Simulation summary

compound & system & method & remark & maximum displacement of the host atoms [Å] & strain energy in the host matrix [eV] \\
\hline
interstitial B atom beneath the ZrSi$_{2}$(021) surface with Si termination & axes c < a < b, 1.6 B atoms/nm², most stable site up to 2.58 Å deep & rev-vdW-DF2 & metastable, as a structure with a displaced host atom lies lower & 0.31 & 0.42 \\